{"formula": "MoO₂ (001) [P4₂/mnm]/Ca₄Sb₂O (001) [I4/mmm] interface", "xc": "r2SCAN+rVV10 with HSE06 band edges", "remark": "this method failed a lab check: a barrier's change between two metals on one substrate", "n-type Schottky barrier height [eV]": 1.09, "p-type Schottky barrier height [eV]": 0.28}
{"formula": "Bi (0001) on Zr-terminated orthorhombic perovskite-structured CaZrO₃ (010)", "xc": "r2SCAN+rVV10 with HSE06 band edges", "n-type Schottky barrier height [eV]": 2.93}
{"formula": "NiAl(110) on LaScO3(100) (orthorhombic perovskite structure)", "xc": "r2SCAN+rVV10 with HSE06 band edges", "n-type Schottky barrier height [eV]": 2.28}
{"formula": "Pd (111)/ML phosphorene", "xc": "r2SCAN+rVV10 with HSE06 band edges", "remark": "this method failed a lab check: a barrier's change between two contacts, against spectra", "n-type Schottky barrier height [eV]": 0.489, "p-type Schottky barrier height [eV]": 1.028}
{"formula": "HfAl3 on AlN(000-1)", "xc": "r2SCAN with HSE06 band edges", "remark": "this method failed its lab check", "n-type Schottky barrier height [eV]": 1.80, "p-type Schottky barrier height [eV]": 3.81}
{"formula": "Fm-3m Ag(111) on P-3m1 HfS2(0001)", "xc": "r2SCAN+rVV10 with HSE06 band edges", "remark": "this method failed a lab check: a barrier's change between two metals on one substrate", "n-type Schottky barrier height [eV]": 0.22, "p-type Schottky barrier height [eV]": 1.62}
{"formula": "Nb₄N₅–Si (110) interface", "xc": "r2SCAN with HSE06 band edges", "remark": "this method failed its lab check", "n-type Schottky barrier height [eV]": 0.29, "p-type Schottky barrier height [eV]": 0.83}
{"formula": "Zr₂Ga–ZnO (101̄0) interface", "xc": "r2SCAN with HSE06 band edges", "remark": "this method failed its lab check", "n-type Schottky barrier height [eV]": -0.12, "p-type Schottky barrier height [eV]": 2.62}
{"formula": "interfacial N impurity on an carbon lattice site, TiC(111) on 4H-SiC(0001̄)", "case": "3.05×10¹⁴ cm⁻²", "xc": "HSE06", "remark": "the cell has a built-in field; a lone dopant may differ; an idealized interface; the same calculation in r2SCAN failed its lab check on Si and Ge", "n-type SBH [eV]": 0.46, "hole barrier height [eV]": 2.68}
{"formula": "Cmcm NbB(111) on P63mc InN(10-10)", "xc": "r2SCAN+rVV10 with HSE06 band edges", "remark": "this method failed a lab check: a barrier's change between two metals on one substrate", "n-type Schottky barrier height [eV]": -0.52, "p-type Schottky barrier height [eV]": 1.20}
{"formula": "Cd–AlGaN₂ (101̄0) interface", "xc": "r2SCAN with HSE06 band edges", "remark": "this method failed its lab check", "n-type Schottky barrier height [eV]": 1.90, "p-type Schottky barrier height [eV]": 2.28}
{"formula": "NiSb₂ (110) [Pnnm]/Si₃Ge (112) [P4̄m2] [diamond structure (110)] interface", "xc": "r2SCAN+rVV10 with HSE06 band edges", "remark": "this method failed a lab check: a barrier's change between two metals on one substrate", "n-type Schottky barrier height [eV]": 0.52, "p-type Schottky barrier height [eV]": 0.31}
{"formula": "Ni (111) [Fm3̄m]/NiO (100) [Fm3̄m] interface", "xc": "r2SCAN+rVV10 with HSE06 band edges", "remark": "this method failed a lab check: a barrier's change between two metals on one substrate", "n-type Schottky barrier height [eV]": 2.46, "p-type Schottky barrier height [eV]": 2.16}
{"formula": "AgZn–Ge (001) interface", "xc": "r2SCAN with HSE06 band edges", "remark": "this method failed its lab check", "n-type Schottky barrier height [eV]": 0.63, "p-type Schottky barrier height [eV]": 0.02}
{"formula": "Pd (100) [Fm3̄m]/IrAs₃ (100) [Im3̄] interface", "xc": "r2SCAN+rVV10 with HSE06 band edges", "remark": "this method failed a lab check: a barrier's change between two metals on one substrate", "n-type Schottky barrier height [eV]": 1.07, "p-type Schottky barrier height [eV]": -0.34}
{"formula": "Pd₅B₂–β-Ga₂O₃ (100) interface", "xc": "r2SCAN with HSE06 band edges", "remark": "this method failed its lab check", "n-type Schottky barrier height [eV]": 0.58, "p-type Schottky barrier height [eV]": 3.61}
{"formula": "Tm (101̄0) [P6₃/mmc]/Ta₃N₅ (110) [Cmcm] interface", "xc": "r2SCAN+rVV10 with HSE06 band edges", "remark": "this method failed a lab check: a barrier's change between two metals on one substrate; 4f levels left out", "n-type Schottky barrier height [eV]": 0.16, "p-type Schottky barrier height [eV]": 2.07}
{"formula": "Pt₂Sn₃–Si (111) interface", "xc": "r2SCAN with HSE06 band edges", "remark": "this method failed its lab check", "n-type Schottky barrier height [eV]": 0.54, "p-type Schottky barrier height [eV]": 0.58}
{"formula": "Zn–BP (001) interface", "xc": "r2SCAN with HSE06 band edges", "remark": "this method failed a lab check: a barrier's change between two contacts on one III–V crystal; this method failed a lab check: a barrier's change between two nitrides or other such compounds on Si or Ge", "n-type Schottky barrier height [eV]": 1.17, "p-type Schottky barrier height [eV]": 0.78}
{"formula": "Ti₃Ir–Si (110) interface", "xc": "r2SCAN with HSE06 band edges", "remark": "this method failed its lab check", "n-type Schottky barrier height [eV]": 0.32, "p-type Schottky barrier height [eV]": 0.80}
{"formula": "Sc₂Pt–SiGe (001) interface", "xc": "r2SCAN with HSE06 band edges", "remark": "this method failed its lab check", "n-type Schottky barrier height [eV]": 0.28, "p-type Schottky barrier height [eV]": 0.75}
{"formula": "Ta₂Ni (211) [I4/mcm]/B₆P (101̄1) [R3̄m] interface", "xc": "r2SCAN+rVV10 with HSE06 band edges", "remark": "this method failed a lab check: a barrier's change between two metals on one substrate", "n-type Schottky barrier height [eV]": 1.42, "p-type Schottky barrier height [eV]": 1.78}
{"formula": "YGa₂ (0001) [P6/mmm]/V₂O₅ (001) [P2₁/m] interface", "xc": "r2SCAN+rVV10 with HSE06 band edges", "remark": "this method failed a lab check: a barrier's change between two metals on one substrate", "n-type Schottky barrier height [eV]": 0.25, "p-type Schottky barrier height [eV]": 2.58}
{"formula": "Ru (101̄1)/ML WSe₂", "xc": "r2SCAN+rVV10 with HSE06 band edges", "remark": "this method failed a lab check: a barrier's change between two contacts, against spectra", "n-type Schottky barrier height [eV]": 0.887, "p-type Schottky barrier height [eV]": 0.863}